Computed values

We ran DFT (r2SCAN) on Fe$_{3}$Pt [#166] and found that its unscreened plasma energy of free electrons is 6.60 eV, its least unscreened plasma energy over polarisations is 6.34 eV, its lowest plasmon is 13.44 eV, its plasmonic quality −ε1/ε2 at 633 nm is 0.21, its sunlight absorbed by an opaque piece is 34 % and its daylight through a 10 nm film is 24 %.